We ran ωB97X-D3(BJ) on the transition state of the gas-phase ligand exchange SnCl2 + Si(CH3)3(N(CH3)2) → Sn(N(CH3)2)Cl + SiCl(CH3)3 (singlet path) and found that its interatomic distance R(Sn-Cl) of the cleaving bond is 2.62 Å, its MBO of the breaking Sn–Cl bond is 0.45, its interatomic distance R(Si-N) of the cleaving bond is 2.44 Å, its MBO of the breaking Si–N bond is 0.29, its incipient Sn–N bond distance is 2.16 Å and its Mayer bond order of the developing tin–nitrogen bond is 0.61.
We ran r2SCAN+rVV10 on anatase TiO2 with 1 La for Ti and 1 P for Ti in 16 formula units (lowest arrangement found, stress-free, space group P1, the ideal anatase cell's axes a ≤ b) (remark: this method missed its lab check; the cell is polar, so this may be a frozen ferroelectric's response) and found that its soft-mode frequency along the a axis is 290 cm^-1, its polar soft-mode frequency ωSM along b is 138 cm^-1, its soft-mode frequency along the c axis is 301 cm^-1, its soft-mode fraction of the ionic dielectric constant along a is 0.22, its relative contribution of the soft mode to the lattice dielectric constant along b is 0.12 and its relative contribution of the soft mode to the lattice dielectric constant along c is 0.05.
We ran PBEsol on HSE06 geometries on silicon-site iron in zincblende SiGe (an ordered alloy, charge -1, spin 5/2, about Td symmetry, nucleus: Si with 4 Ge at 2.39 to 2.40 Å, 7.85 Å from the atom with the most spin, mean of 12 alike) (remark: the ground state is unsure; the isotropic part lacks core polarization) and found that its Si-29 contact hyperfine constant is -1.34 MHz and its b(²⁹Si) (A∥ = a + 2b) is -0.31 MHz.
When an In atom (bonded to 5 O; to 6 O without the defect; 2.45 Å from the defect) at an O vacancy (charge +2; the missing O was bonded to 4 In; nearest metals In at 2.2 Å, In at 2.4 Å, In at 2.5 Å, In at 2.8 Å and Zn at 3.3 Å) in amorphous In-Ga-Zn-O (In:Ga:Zn = 3:1:1) is calculated with r2SCAN (remark: not checked against measurements; a learned potential made the glass; includes a lasting rearrangement of the glass; without the cell's charged background, about 0.2 eV higher per unit of positive charge; with the core hole its sign may differ), the initial-state contribution to the In 1s binding energy shift from the average over In atoms in the defect-free film is -0.05 eV and the initial-state chemical shift of the In 1s XPS binding energy from the same atom's defect-free value is 0.04 eV.
We ran HSE06 on aluminum-site phosphorus in InAl₃As₄ (#215) (an ordered alloy) (remark: a charge may not be stable) and found that its lowest stable charge state is -2 e.
When the reaction HCl* → Cl* + H* on Rh(100) is calculated with harmonic transition-state theory on rev-vdW-DF2 (remark: this method missed its lab check on barriers; no saddle, as the path falls straight to the products; a reactant or product has no intact minimum), the log10 of the backward rate constant in site⁻¹ s⁻¹ at 300 °C and unit coverages is -1.2.
When a C atom (bonded to H and 2 C; one of 5 alike) of intact adsorbed aniline on bare amorphous Al2O3 (coverage 0.90 per nm²) is calculated with PBEsol ΔSCF on r2SCAN+rVV10 geometries (remark: one small patch, and a learned potential made the glass), the C 1s core-level binding energy (CLBE, from the surface's pre-adsorption vacuum level, aligned to one measured peak) is 290.84 eV.
We ran r2SCAN+rVV10//rev-vdW-DF2 on adsorbed cyclic CH₂CH₂CH₂CH₂CH₂ on the Ti₅Si₃(0001) surface exposing both Si and Ti (remark: the same calculation in rev-vdW-DF2 missed its lab check on binding energies; run without spin, with rev-vdW-DF2's change with spin added; the program warned about an electronic state) and found that its free energy of adsorption with harmonic vibrational contributions at 200 °C and 10 Pa is 0.54 eV, its free energy of adsorption with harmonic vibrational contributions at 300 °C and 10 Pa is 0.80 eV and its free energy of adsorption with harmonic vibrational contributions at 400 °C and 10 Pa is 1.07 eV.
We ran HSE06 on r2SCAN+rVV10 geometries on Ba-doped polar orthorhombic ZrO₂ (Pca2₁) with Ba on 6.25% of cation sites and charge-compensating vacancies on 3.12% of O sites (clamped to the polar phase's (111) plane at 0% biaxial strain, in its own lowest orientation, one quasi-random Zr30Ba2O62 cell) (remark: not checked against measurements) and found that its relative energy (polar Pca2_1 film = 0) is 0.0 meV per formula unit.
We ran HSE06 on r2SCAN geometries on an O atom (neighbours Ga at 1.85 Å (which has 4 O), Ga at 1.93 Å (3 O), Zn at 2.08 Å (4 O); 3.7 Å from the defect) at an O vacancy holding one H (charge -1; as H on metal; the missing O was bonded to 2 Ga and 1 Zn; nearest metals Ga at 1.8 Å, Ga at 1.9 Å, Ga at 3.1 Å, Ga at 3.1 Å and Zn at 3.3 Å) in amorphous oxide of Ga and Zn in the atomic ratio 2:1 (remark: such values missed their lab check; a learned potential made the glass; metals trap two of the electrons; the sign means little, as η is near 1) and found that its ¹⁷O quadrupole coupling constant (C_Q) is 5.84 MHz and its asymmetry ηQ of the quadrupole coupling tensor is 0.98.
We ran RPBE on lattice diffusion of Ti in fcc Cu (remark: the same calculation in r2SCAN missed its lab check) and found that its sum of migration energy and any defect formation energy is 1.62 eV.
We ran r2SCAN+rVV10 on a gain peak (mostly the Si-H stretch of SiH bonded to three Si; the lower in wavenumber of 2 such) in the infrared difference spectrum (after less before, reacting groups only, field normal to the surface, 20 cm-1 line width) of the step GaCl3(g) → GaCl2* + Cl* (at two bonded surface atoms (bare Si and bare Si)) on Si(110) with adsorbed H covering the rest of the surface (1.3 nm² cell) (remark: not checked against measurements; the product may have lower forms) and found that its IR intensity increase ΔI per cell, as one line of the same peak height is 5.1 km/mol.
When a W atom (bonded to 1 O at 2.31 Å and 10 W at 2.58 to 3.25 Å; bonded to the added O; 2.2 Å into the electrode from the electrode's outer plane) at interstitial O (2.5 Å into the electrode from the electrode's outer plane) in a stack of monoclinic HfO₂(010) with tungsten(110) top and bottom electrodes is calculated with r2SCAN ΔSCF (remark: atoms' shifts narrowly missed their lab check; one small model of the interface), the W 4f7/2 BE (vs. EF, calibrated to one measured line) is 31.34 eV and the W 4f core-level shift relative to the mean binding energy inside the defect-free electrode is 0.32 eV.
When magnesium-site nickel in magnesium monoxide (net spin 1 μB at charge +1 and 2 μB at charge 0) is calculated with HISS (remark: such values missed their lab check), the photon energy of vertical emission on electron capture at charge +1, if radiative is 4.79 eV and the vertical photoionization energy for hole emission from charge state +1 is 3.02 eV.
When SiF₂I₂* → SiFI₂* + F* on Si-terminated HfSi(210) (b < c < a) is calculated with optB88-vdW//rev-vdW-DF2 (remark: the same calculation in rev-vdW-DF2 missed its lab check; it probably has a faster way to split), the TS energy vs. gas-phase reactant is -1.35 eV.
When atomic Ir bound to the boron-modified Ir(111) surface (23.3 B adatoms per nm²) (1.03 nm² cell) is calculated with rev-vdW-DF2 (remark: this method missed its lab check on clean surfaces; the search may have missed a lower arrangement of the layer), the formation energy with solid elemental Ir as reference is 0.07 eV and the change in adsorption energy relative to the clean surface (positive = weaker binding) is -1.76 eV.
When gallium-site rhenium in gallium monoarsenide (in its lowest form at each charge) is calculated with HSE06, the (1+/0) donor level above the valence band is 0.29 eV, the pressure coefficient of the energy separation from the VBM up to the (+1/0) level is -16 meV/GPa and the pressure coefficient of EC − ε(+1/0) is 133 meV/GPa.
When a Zn atom (bonded to 3 O and 1 H; to 4 O without the defect; 1.82 Å from the defect) at an O vacancy holding two H (charge +2; as one H on metal and a hydroxyl; the missing O was bonded to 2 In, 1 Ga and 1 Zn; nearest metals Zn at 1.8 Å, Ga at 1.9 Å, In at 2.8 Å, In at 2.8 Å and In at 3.2 Å) in amorphous In-Ga-Zn-O (In:Ga:Zn = 3:2:1) is calculated with r2SCAN (remark: such values missed their lab check; a learned potential made the glass), the C_Q(⁶⁷Zn) is 22.4 MHz and the asymmetry ηQ of the quadrupole coupling tensor is 0.36.
We ran ωB97M-V/SMD//B3LYP-D4 on the aqueous oxidation of the Ge-Si bond of Ge(OH)-Si at a corner of a ten-atom cage cut from silicon and capped with H, as on a (111) face, with Si elsewhere (a cluster model of SiGe) by H2O2 (3 further explicit waters, etchant at 1 mol/L, multistep oxidation) (remark: this method missed its lab check) and found that its electronic energy ΔE of the product complex referenced to the free reactants is -470.3 kJ/mol.
When interstitial H in amorphous Sn-Zn oxide (Sn:Zn = 2:1) (mean over sites) is calculated with r2SCAN (remark: a learned potential made the glass; not checked against measurements; the RPA puts such levels lower in energy; some of its traps are shallow in r2SCAN, and may ionise in a larger cell), the (1+/1−) transition level below the conduction band is -0.87 eV and the (+1/-1) charge transition level below the conduction band minimum, after any downhill hop in each charge state is -0.92 eV.
We ran PBEsol on rescaled r2SCAN geometries on bromine diffusing interstitially in titanium disilicide (#63) (at rest Br takes a site of Si and pushes that atom out) (remark: not checked against measurements; the lowest interstitial has a host atom off its site, which may take a high barrier to reach; the small cell strains the saddle, raising its energy; the barrier for three-dimensional diffusion is at rougher settings; one hop wasn't confirmed by a DFT saddle, so a barrier may be higher; a lower path may have been missed; reaching this path from the most stable site may cost more) and found that its migration barrier for 3D diffusion without ZPE correction is 1.74 eV and its ZPE-corrected 3D migration barrier (ZPE from r2SCAN) is 1.75 eV.
When Ca-doped polar orthorhombic HfO₂ (Pca2₁) with Ca on 6.25% of cation sites and charge-compensating vacancies on 3.12% of O sites ((111) film at +2% biaxial strain, one quasi-random Hf30Ca2O62 cell, uniform polarization reversal with the polar and spacer layers swapping roles) is calculated with r2SCAN+rVV10 (remark: not checked against measurements), the activation barrier for ferroelectric switching is 44.9 meV per formula unit, the ΔE between final and initial polarization states, E_final − E_initial, with dopants kept on their original sites is 30.4 meV per formula unit, the spontaneous polarisation along c, taken as half the switched charge is 38.9 μC/cm² and the out-of-plane spontaneous polarisation is 22.0 μC/cm².
When the band of the antisymmetric Si-N stretch of NH bonded to two Si (one mode per cell) at the reacting site before the step N-H* + Si(nPr)Cl3 → N-Si(nPr)Cl2* + HCl on β-Si3N4(0001) with 6.0 NH2 and 6.0 NH per nm² (1.5 nm² cell) is calculated with r2SCAN+rVV10 (remark: not checked against measurements; less sure, as it couples to atoms that were held), the infrared band strength per cell for out-of-plane polarisation is 2.7 km/mol.
We ran optB86b-vdW on r2SCAN geometries on Fe on Si's site in RhSi (Pnma) (rich limits set by the pure elements or spontaneous vacancies, ignoring other compounds) (remark: not checked against measurements) and found that its solution energy of Fe under Rh-rich conditions, relative to bulk Fe is 1.19 eV and its solution energy of Fe under Si-rich conditions, relative to bulk Fe is 2.75 eV.
We ran r2SCAN on HSE06 geometries on the iron-chlorine pair (Fe_Ga–Cl_O) in monoclinic gallia (charge +1, spin 5/2, on the O site with 3 Ga at a mean 1.91 Å and the Ga site with 6 O at a mean 2.00 Å, about C1 symmetry, nucleus: O with 2 Ga at 1.84 to 1.85 Å and 1 Fe at 1.93 Å, 1.93 Å from the atom with the most spin) (remark: in a test radical the isotropic part was over 25% off the all-electron value) and found that its a_iso(¹⁷O) is -18.0 MHz and its ¹⁷O anisotropic hfi parameter (A∥ − a)/2 is 1.94 MHz.
When a Si dangling bond (backed by three Si, a centre of the Pb family) near the interface of SiO₂/Si₀.₇₅Ge₀.₂₅(110) strained to Si (0.9 Å into the Si0.75Ge0.25 from interface 1, total charge 0, reaction: Si-H + HF → Si-F + H2) is calculated with r2SCAN + transition-state theory with a kT/h prefactor (remark: one path at one site in one model; not checked against measurements), the log10 of the ZPE-corrected forward rate constant in s⁻¹ at 125 °C is -6.0, the log10 of the ZPE-corrected forward rate constant in s⁻¹ at 400 °C is 2.0, the log10(k_rev/s⁻¹) with zero-point energy correction at 125 °C is -14.4 and the log10(k_rev/s⁻¹) with zero-point energy correction at 400 °C is -3.0.
When a single Nb adatom at a B step (with a triangular microfacet) of Al(111) is calculated with RPBE (remark: the same calculation in r2SCAN+rVV10 missed its lab check on metal adatoms; a lower site may have been missed; the adatom is metastable, as it's lower once it enters or rearranges the surface; the adatom is partly embedded, or the surface buckles under it), the adatom adsorption energy at the lower step edge, referenced to the isolated atom (negative if bound) is -4.954 eV.
We ran B2GP-PLYP-D3(BJ)//ωB97X-D3(BJ) on the THF-ligated WCl₅ losing atomic Cl in the gas phase to form WCl₄(thf) (thf: tetrahydrofuran) (remark: not checked against measurements) and found that its dissociation energy at 0 K is 2.92 eV.
We ran r2SCAN on r2SCAN+rVV10 geometries on 2H-stacked MoSe₂ (P63/mmc) in which sulfur substitutes for 2.08% of the selenium atoms (impurity density 6.7×10²⁰ cm⁻³) (bulk layered crystal, periodic array of neutral dopants, at the undoped r2SCAN+rVV10 lattice, no spin-orbit coupling) (remark: not checked against measurements) and found that its energy of the conduction-band valley on the K→H line at 0.25 of its length relative to the CB minimum, undoped host is 0.179 eV, its change upon doping in the energy offset from the CBM of the conduction valley at fractional position 0.25 on the path from K to H is -0.016 eV, its undoped-host depth of the valence-band extremum at K below the valence-band edge is 0.323 eV and its Δ(E_VBM − E_K) of the valence valley at K on doping is 0.013 eV.
When atomic S on the stepped Ru(10-15) surface (1.0 S atoms/nm², most stable site) is calculated with BEEF-vdW on rescaled rev-vdW-DF2 geometries (remark: the same calculation in rev-vdW-DF2 missed its lab check on pure metals), the E_ads(S) vs. H₂S(g) − H₂(g) (exothermic if < 0) is -2.58 eV.
When the band of the antisymmetric Si-C stretch of CH3 bonded to Si (mixed with the rock of CH3 bonded to Si; one mode per cell) at the reacting site after the step O-H* + SiMe3(NMe2) → O-SiMe3* + HNMe2 on Q³ α-cristobalite SiO₂(101) surface (4.9 SiOH nm⁻²) (1.6 nm² cell) is calculated with PBEsol (remark: not checked against measurements; the product may have lower forms; less sure, as it couples to atoms that were held; rough, from few k-points), the in-plane IR intensity per cell (x + y) is 120 km/mol.
We ran rev-vdW-DF2 on a single Mg adatom on bare AlN(10-10) (remark: the same calculation in r2SCAN+rVV10 missed its lab check on barriers) and found that its hopping barrier along the easiest diffusion direction is 0.175 eV and its adatom migration barrier for hopping in the second most favorable direction is 0.793 eV.